Computed values

With DFT-HSE06, we obtain for Bi$_{3}$Sb$_{2}$Te (P$\bar{3}$m1) (remark: doubtful: it includes the strain energy of another functional's geometry) a ΔE$_{f}$ of 0.0 eV atom⁻¹.

With r²SCAN+rVV10, we obtain for TiW2Ru (Immm) a DOS near E$_{F}$ (about ±0.2 eV) of 0.548 states/eV per atom and an average band velocity magnitude at E$_{F}$ of 5.543 10⁵ m/s.

Calculations on Cd3Hg3S2Se4 (P1) with DFT-HSE06 yield a hole effective mass (harmonic mean over directions) of 0.179 m_0 and an excess enthalpy over a mechanical mixture of Cc Cd$_{3}$SSe$_{2}$ and Cc Hg$_{3}$SSe$_{2}$ of -4.603 meV/atom.

Calculations on Sn$_{2}$SiC$_{3}$ (Imm2) with PBE0-1/3 yield a calculated E$_{g}$ of 3.1 eV.